DFT results

[r2SCAN] hexagonal La2O3 [P-3m1], C on La's site: C–O nearest-neighbour bond length for charge +1 = 1.31 angstrom, carbon displacement from the lattice site in the +1 charge state = 0.79 angstrom, C–O nearest-neighbour bond length for charge -1 = 1.29 angstrom, carbon displacement from the lattice site in the -1 charge state = 1.70 angstrom
[r2SCAN] ZrO2 (zirconia) [P42/nmc, no. 137], carbon at the zirconium position: C–O nearest-neighbour bond length for charge -4 = 1.42 angstrom, carbon displacement from the lattice site in the -4 charge state = 2.16 angstrom